r2SCAN+rVV10 run on C16H12CoN8 (P-1) finished: electron effective mass mn* (density of states) = 16 m_0, electron effective density of states (Nc) at 300 K = 1.6e+21 cm^-3, energy difference from the first conduction band to the next with the same spin = 1.05 eV, hole effective mass = 3.3 m_0, in-plane hole effective mass = 2.2 m_0, m*_DOS,h = 5.7 m_0
r2SCAN+U run on CsCuInP6O18 (P-1) finished: P–O nearest-neighbor distance = 1.47 Å, Cu–O nearest-neighbor distance = 1.94 Å, In–O nearest-neighbor distance = 2.14 Å, Cs–O nearest-neighbor distance = 3.00 Å
r²SCAN run on ScK2Te3O12 (R-3m) finished: free-carrier plasma frequency = 1.07 eV, RMS Fermi velocity = 1.47 ×10⁵ m/s, figure of merit ρ0λ = 66.0 ×10⁻¹⁶ Ω m², smallest principal plasma frequency = 0.75 eV, largest principal value of ωp = 1.51 eV, ρλ product along the best axis = 35.6 ×10⁻¹⁶ Ω m²
r²SCAN run on AuCo3Zr6Hf2 (C222) finished: stiffness coefficient c44 = 9.0 GPa, stiffness coefficient c55 = 31.7 GPa, stiffness coefficient c66 = 26.5 GPa